At the DFT-r2SCAN level, Sr3Rh4Sn4 (space group I-43m) shows a L* of 73, a CIELAB a* of -6, a CIELAB b* of 1 and a chroma in the CIE L*a*b* colour space of 6.